DFT results

bare Pt(111), surface Pt atom (bonded to 9 Pt, and to C of the adsorbate; 0.1 Å above the adsorbate-free surface's top heavy atom; one of 3 alike) beside the adsorbed product of the step CCTBA → CO* + C11H10Co2O5* (CCTBA dissociates at its Co-C bond), coverage 0.94 per nm² by RPBE ΔSCF on r2SCAN+rVV10 geometries (remark: its lab check passed, but had no case like this; the program warned about the relaxation's electronic state; the product may have lower forms) => Pt 4f7/2 binding energy (referenced to the Fermi level, calibrated to one measured line) 71.18 eV, binding energy offset of the platinum 4f7/2 photoemission peak from the substrate's own peak 0.12 eV